DFT results

r²SCAN+rVV10 predicts that As1 S4 Y1 [P1̄, No. 2] has a specific heat cv at 298 K of 0.457 J g⁻¹ K⁻¹.